| formula | space group | system | theory | remark | magnetic moment [μB per atom] |
|---|---|---|---|---|---|
| MnFe3Co3Pt | P4mm | -3% biaxial strain in the (001) plane, other dimensions held | PBEsol | not the ground state | 1.73 |
| Ti-Mo-Ru-Co compound Ti3MoRu3Co | #99 | - | LDA | - | 0.09 |
| lanthanum iron palladium germanide (La2FePdGe4) | #38 | AFM stacking of FM (100) layers | SOGGA | - | 0.00 |
| Cs2FeBrF6 | #139 | ε_[110] = +2.4%, uniaxial | LDA+U | - | 0.50 |